{"compound": "Y2PtTe", "space_group": "R-3m", "method": "DFT (PBEsol)", "resistivity times mean free path, ρλ (mean over directions) [10⁻¹⁶ Ω m²]": 22.30, "resistivity times mean free path, ρλ (in the basal plane) [10⁻¹⁶ Ω m²]": 25.36, "resistivity times mean free path, ρλ (along c) [10⁻¹⁶ Ω m²]": 17.97, "Poisson's ratio (Hill average)": 0.314, "longitudinal speed of sound in a polycrystal [km/s]": 3.787, "transverse speed of sound in a polycrystal [km/s]": 1.972}